Simulation summary

1. CrB-type CuZr, under uniaxial strain of +3% in the [001] direction, other dimensions fixed: DFT (PBEsol) density of states within about 0.2 eV of the Fermi level 0.990 states/eV per atom, mean Fermi velocity 2.298 10⁵ m/s, energy relative to the unstrained cell 8.664 meV/atom, uniaxial stress, positive in tension 5.666 GPa